First-principles data

With HISS, we obtain for a (010)-oriented monoclinic AlAg₂ surface (P2₁/m, monoclinic) (8.9-Å-thick slab) a density of states N(E) averaged over approximately EF ± 0.2 eV of 0.247 states/eV per atom.
With PBEsol, we obtain for a (112̄0)-oriented rhombohedral Cu₂Ag₅ surface (R3̄m, rhombohedral) (4.2-Å-thick slab) (remark: doubtful) a density of states N(E) averaged over approximately EF ± 0.2 eV of 0.259 states/eV per atom.
Calculations on tetragonal ScYAs (P4/nmm, tetragonal) with PBEsol yield a density of states N(E) averaged over approximately EF ± 0.2 eV of 0.768 states/eV per atom.
Calculations on a (100)-oriented tetragonal ZnNi₂Co surface (I4/mmm, tetragonal) (7.1-Å-thick slab) with HSE06 (remark: doubtful: the cells may be in different spin or electronic states, so their differences needn't come from the stated change) yield a density of states N(E) averaged over approximately EF ± 0.2 eV of 0.306 states/eV per atom, a DOS spin polarization near EF of 18.32 % and a highest spin moment of any atom of 2.053 μB.
Calculations on a (101)-oriented tetragonal AgSr₂ surface (I4/mcm, tetragonal) (15.8-Å-thick slab) with r2SCAN (remark: doubtful) yield a density of states N(E) averaged over approximately EF ± 0.2 eV of 0.771 states/eV per atom.
Calculations on a (010)-oriented monoclinic BiSc₆Se₃ surface (P2₁/m, monoclinic) (7.7-Å-thick slab) with BEEF-vdW yield a density of states N(E) averaged over approximately EF ± 0.2 eV of 1.174 states/eV per atom.
Calculations on a (100)-oriented monoclinic MoW₄Nb surface (C2/m, monoclinic) (7.8-Å-thick slab) with PBEsol yield a density of states N(E) averaged over approximately EF ± 0.2 eV of 0.822 states/eV per atom.
With MS0, we obtain for MgY2S3 (P-3m1) (remark: doubtful) a density of states N(E) averaged over approximately EF ± 0.2 eV of 0.241 states/eV per atom.
Calculations on a (100)-oriented tetragonal GaPt₂YSi surface (P4/nmm, tetragonal) (6.2-Å-thick slab) with BEEF-vdW yield a density of states N(E) averaged over approximately EF ± 0.2 eV of 0.669 states/eV per atom.
With vdW-DF3-opt2, we obtain for Y2RuNi (Fm-3m) a density of states N(E) averaged over approximately EF ± 0.2 eV of 0.572 states/eV per atom and a mean magnitude of the group velocity on the Fermi surface of 3.952 10⁵ m/s.
Calculations on a (010)-oriented orthorhombic CuAuBa₂ surface (Amm2, orthorhombic) (11.3-Å-thick slab) with SCAN+rVV10 (remark: doubtful) yield a density of states N(E) averaged over approximately EF ± 0.2 eV of 0.795 states/eV per atom.
With PBEsol, we obtain for a (001)-oriented orthorhombic IrTaSi surface (Pnma, orthorhombic) (14.5-Å-thick slab) a density of states N(E) averaged over approximately EF ± 0.2 eV of 0.613 states/eV per atom.
Calculations on tetragonal Ru₂ZrSi₂ (I4/mmm, tetragonal) with r2SCAN yield a density of states N(E) averaged over approximately EF ± 0.2 eV of 0.339 states/eV per atom.
Calculations on a (100)-oriented tetragonal Al₃Ag surface (P4/nmm, tetragonal) (10.1-Å-thick slab) with HISS yield a density of states N(E) averaged over approximately EF ± 0.2 eV of 0.351 states/eV per atom.
With SG4, we obtain for a (101)-oriented tetragonal GaZn₄Ca₅ surface (P4/mmm, tetragonal) (7.1-Å-thick slab) a density of states N(E) averaged over approximately EF ± 0.2 eV of 0.816 states/eV per atom.
Calculations on a (100)-oriented tetragonal BiAu₄Pd₄ surface (I4/mmm, tetragonal) (8.7-Å-thick slab) with PBEsol yield a density of states N(E) averaged over approximately EF ± 0.2 eV of 0.532 states/eV per atom.
With rVV10, we obtain for monoclinic Nb₂NiS₆ (C2/m, monoclinic) a density of states N(E) averaged over approximately EF ± 0.2 eV of 0.186 states/eV per atom, a modulus of rigidity (Hill average) of 23.64 GPa, a Young's modulus (Voigt–Reuss–Hill average) of 60.67 GPa and a νH of 0.283.
With HSE06, we obtain for a (010)-oriented orthorhombic Ni₂ZrMg surface (Amm2, orthorhombic) (5.0-Å-thick slab) a density of states N(E) averaged over approximately EF ± 0.2 eV of 0.568 states/eV per atom.
With LDA, we obtain for a (111)-oriented cubic SnCu₃ surface (Pm3̄m, cubic) (6.6-Å-thick slab) (remark: doubtful) a density of states N(E) averaged over approximately EF ± 0.2 eV of 0.318 states/eV per atom.
Calculations on a (001)-oriented monoclinic Ag₆YMg₅ surface (P2/m, monoclinic) (14.2-Å-thick slab) with OFR2 yield a density of states N(E) averaged over approximately EF ± 0.2 eV of 0.420 states/eV per atom.
Calculations on a (101)-oriented tetragonal Co₂CsP₂ surface (I4/mmm, tetragonal) (14.1-Å-thick slab) with r2SCAN yield a density of states N(E) averaged over approximately EF ± 0.2 eV of 0.305 states/eV per atom, a DOS spin polarization near EF of -15.23 % and a highest spin moment of any atom of 1.043 μB.
With HSEsol, we obtain for a (001)-oriented monoclinic CuNi₂ surface (C2/c, monoclinic) (6.1-Å-thick slab) (remark: doubtful: the cells may be in different spin or electronic states, so their differences needn't come from the stated change) a density of states N(E) averaged over approximately EF ± 0.2 eV of 0.209 states/eV per atom, a DOS spin polarization near EF of -0.20 % and a highest spin moment of any atom of 0.962 μB.
Calculations on PdCo2NiGe2 (P3m1) with HSE06 yield a density of states N(E) averaged over approximately EF ± 0.2 eV of 0.247 states/eV per atom, a DOS spin polarization near EF of -13.44 % and a highest spin moment of any atom of 1.817 μB.
With PBEsol, we obtain for a (100)-oriented tetragonal Zn₃Pt surface (I4/mmm, tetragonal) (7.5-Å-thick slab) (remark: doubtful) a density of states N(E) averaged over approximately EF ± 0.2 eV of 0.254 states/eV per atom.
With MVS, we obtain for monoclinic AgRhTe₄ (P2/m, monoclinic) a density of states N(E) averaged over approximately EF ± 0.2 eV of 0.301 states/eV per atom.
With r2SCAN, we obtain for a film, in (110) orientation, of CuPt₂Co (~8 Å thick, outermost Co replaced by Rh) a density of states N(E) averaged over approximately EF ± 0.2 eV of 0.860 states/eV per atom, a DOS spin polarization near EF of -43.31 % and a highest spin moment of any atom of 2.245 μB.
With HSE06, we obtain for Ti2MoAl (P4/mmm) a density of states N(E) averaged over approximately EF ± 0.2 eV of 0.444 states/eV per atom and a mean magnitude of the group velocity on the Fermi surface of 4.765 10⁵ m/s.
Calculations on a (110)-oriented tetragonal PtTi surface (P4/mmm, tetragonal) (13.8-Å-thick slab) with r2SCAN+SOC yield a density of states N(E) averaged over approximately EF ± 0.2 eV of 1.208 states/eV per atom.
Calculations on a film, in (001) orientation, of Ga₂AuBa (approximately 14 Å thick, indexed in the ordered unit cell, with In on the outermost Ga sites) with MS-B86bl yield a density of states N(E) averaged over approximately EF ± 0.2 eV of 0.618 states/eV per atom.
With PBEsol, we obtain for a (010)-oriented orthorhombic Ga₃FeMg₂ surface (Cmcm, orthorhombic) (8.5-Å-thick slab) a density of states N(E) averaged over approximately EF ± 0.2 eV of 0.551 states/eV per atom and a highest spin moment of any atom of 2.055 μB.
With PBEsol, we obtain for rhombohedral Mo₇Ta (R3̄m, rhombohedral) a density of states N(E) averaged over approximately EF ± 0.2 eV of 0.468 states/eV per atom, a modulus of rigidity (Hill average) of 126.5 GPa, a Young's modulus (Voigt–Reuss–Hill average) of 328.7 GPa, an elastic stiffness constant C11 of 433.5 GPa, an elastic stiffness constant C12 of 183.6 GPa and an elastic stiffness constant C13 of 200.3 GPa.
Calculations on a (001)-oriented monoclinic W₂TaZrC₄ surface (P2₁/m, monoclinic) (9.0-Å-thick slab) with PBEsol yield a density of states N(E) averaged over approximately EF ± 0.2 eV of 0.424 states/eV per atom.